Computed values

Task: estimate the r2SCAN + T-matrix and Boltzmann transport result for an In dopant on a C site in 4H-CSi (4H polytype, hexagonal carbon site, q = +2, 3 unpaired spins, without phonon-carrier scattering, defect density 1e20 cm⁻³) (remark: this method missed its lab check on dopants that give free carriers; the defect's scattering is probably a little low; leaves out scattering by the defect's spin or reorientation).
Answer: in-plane (⊥ c) lattice thermal conductivity at room temperature 149 W m-1 K-1 and phonon thermal conductivity parallel to the c-axis at room temperature 133 W m-1 K-1